| Compound | Symmetry | Theory | Density [g/cm³] | Energy above competing phases [meV/atom] | Cohesive energy [eV/atom] | experiment |
|---|---|---|---|---|---|---|
| Na3Ca2Ac3S8 | R-3m | r²SCAN | 4.28 | 35 | 4.76 | - |
| AlF3 | P6/mmm | r²SCAN | 2.78 | 10 | 5.42 | AlF3 (R-3c): density 3.197 g/cm³ (293 K), cohesive energy 5.35 eV per atom (heats of formation) |